First-principles data

Calculations on Al(C2H5)F adsorbed on Al-terminated Al3Ti(110) with rev-vdW-DF2 yield an Al–F bond length in the adsorbate of 1.89 Å.

Calculations on W(110) with adsorbed Al(CH₃)₃F with rev-vdW-DF2 (remark: a pose with a barely broken bond is lower; some starts fell apart, so it may be short-lived) yield an Al–F bond length in the adsorbate of 1.79 Å.

Calculations on Mo(110) with adsorbed Al(CH₃)₃F with rev-vdW-DF2 (remark: some starts fell apart, so it may be short-lived) yield an Al–F bond length in the adsorbate of 1.79 Å.